Computed values

## Pb2STe (P3m1), (11-20) surface, 8.6 Å film
DFT-PBE results
remark: doubtful: it includes the strain energy of another functional's geometry
surface formation energy: 0.23 J m-2

## Co (Fm-3m), (111) surface, 12.0 Å film
PW91 results
remark: doubtful: it includes the strain energy of another functional's geometry
surface formation energy: 2.04 J m-2
measured: Co (Fm-3m): mean surface energy 2.282 J/m² (high temperature, near melting point)

## beta-N4Sn3, (0001) surface, t_film = 5.2 Å
rev-vdW-DF2 results
remark: doubtful: it includes the strain energy of another functional's geometry
surface formation energy: 1.67 J m-2

## hexagonal LiSbZn (P63mc, No. 186), (10-10) surface, t_film = 15.5 Å
PBE+D3(BJ) results
remark: doubtful: it includes the strain energy of another functional's geometry
surface formation energy: 1.03 J m-2

## HInO2 (Pmn21, No. 31), (100) surface, t_film = 6.6 Å
DFT-PBEsol results
surface formation energy: 1.17 J m-2

## zirconium tungsten carbide ZrWC2 (P-6m2, No. 187), (11-20) surface, t_film = 4.6 Å
DFT-PBEsol results
surface formation energy: 2.76 J m-2

## rutile-type O2Si, (110) surface, t_film = 5.9 Å
DFT-PBEsol results
surface formation energy: 1.09 J m-2
measured: O2Si (amorphous): mean surface energy 0.259 J/m² (296 K, surface in air, HF solution calorimetry)

## Ni2GeSi (P21/m), (001) surface, 5.7 Å film
MACE-MPA-0 (machine-learned potential) results
surface formation energy: 1.29 J m-2

## zinc telluride ZnTe, (110) surface, t_film = 13.1 Å
PBE+D3 results
remark: doubtful: it includes the strain energy of another functional's geometry
surface formation energy: 0.43 J m-2
measured: surface energy 0.56 J/m² ((110) face, fracture energy, fracture experiments)

## α-Mg3Bi2 (P-3m1), (11-20) surface, 7.1 Å film
revPBE+D3(BJ) results
surface formation energy: 0.86 J m-2

## rock-salt CdS (Fm-3m, No. 225), (001) surface, t_film = 10.8 Å
LAK results
remark: doubtful: it includes the strain energy of another functional's geometry
surface formation energy: 0.30 J m-2

## GeO4Si (I41md, No. 109), (110) surface, t_film = 4.3 Å
DFT (LDA) results
remark: doubtful: it includes the strain energy of another functional's geometry
surface formation energy: 1.38 J m-2

## PtPdSi2 (Pmn21), (100) surface, 7.1 Å film
PET-OMAD-S (machine-learned potential) results
surface formation energy: 1.63 J m-2

## IrCo2Ag (Pmmm), (110) surface, 6.4 Å film
SevenNet-l3i5 (machine-learned potential) results
surface formation energy: 1.91 J m-2

## lead zirconium titanium oxide Pb2ZrTiO6 (Amm2, No. 38), (010) surface, t_film = 8.0 Å
DFT-PBEsol results
surface formation energy: 0.77 J m-2

## tungsten molybdenum silicide WMoSi4 (C2/m, No. 12), (100) surface, t_film = 7.8 Å
RPBE results
remark: doubtful: it includes the strain energy of another functional's geometry
surface formation energy: 2.25 J m-2

## WZ AsIn, (11-20) surface, t_film = 12.9 Å
DFT-PBEsol results
surface formation energy: 0.48 J m-2
measured: AsIn (F-43m): surface energy 0.43 J/m² (single crystal, (110) face, indentation)

## Ni, (111) surface, t_film = 16.0 Å
DFT-PBEsol results
surface formation energy: 2.31 J m-2
measured: Ni (Fm-3m): mean surface energy 1.82 J/m²

## indium gallium antimonide In2Ga3Sb5 (Imm2, No. 44), (100) surface, t_film = 8.9 Å
WC results
remark: doubtful: it includes the strain energy of another functional's geometry
surface formation energy: 0.51 J m-2

## Re2AlB2 (Cmmm), (110) surface, 5.9 Å film
MACE-MPA-0 (machine-learned potential) results
surface formation energy: 2.54 J m-2

## AuInTe2 (P3m1), (11-20) surface, 4.5 Å film
DFT-PBEsol results
surface formation energy: 0.17 J m-2

## calcium nickel zinc phosphide CaNiZnP2 (I-4m2, No. 119), (100) surface, t_film = 5.8 Å
PBE+rVV10L results
remark: doubtful: it includes the strain energy of another functional's geometry
surface formation energy: 0.99 J m-2

## titanium molybdenum nitride TiMoN2 (P-3m1, No. 164), (10-10) surface, t_film = 4.9 Å
DFT-PBEsol results
surface formation energy: 2.13 J m-2

## TaWSi4 (Cmmm), (010) surface, 12.0 Å film
DFT-PBE results
remark: doubtful: it includes the strain energy of another functional's geometry
surface formation energy: 2.26 J m-2

## intermetallic Ca3Au (Pnma, No. 62), (010) surface, t_film = 14.6 Å
SevenNet-l3i5 (machine-learned potential) results
surface formation energy: 0.26 J m-2

## Pt (Fm-3m), (001) surface, 17.6 Å film
RPBE results
remark: doubtful: it includes the strain energy of another functional's geometry
surface formation energy: 1.61 J m-2
measured: Pt (Fm-3m): mean surface energy 2.28 J/m² (polycrystal)

## L10 CoPt (P4/mmm), (110) surface, 5.6 Å film
DFT-PBE results
remark: doubtful: it includes the strain energy of another functional's geometry
surface formation energy: 2.39 J m-2

## cesium selenide Cs2Se3 (Cmc21, No. 36), (100) surface, t_film = 16.2 Å
PET-OMAD-S (machine-learned potential) results
surface formation energy: 0.17 J m-2

## NaCl-type CaTe, (110) surface, t_film = 11.1 Å
PET-MAD-S 1.6 (machine-learned potential) results
surface formation energy: 0.71 J m-2

## bismuth scandium nitride BiSc2N3 (Immm, No. 71), (010) surface, t_film = 7.2 Å
DFT-PBE results
surface formation energy: 0.63 J m-2

## CuPt-ordered GaInP2, (11-20) surface, t_film = 4.0 Å
DFT-r2SCAN results
remark: doubtful: it includes the strain energy of another functional's geometry
surface formation energy: 0.60 J m-2

## h-O3W (P6/mmm, No. 191), (11-20) surface, t_film = 8.6 Å
BLYP results
surface formation energy: 1.27 J m-2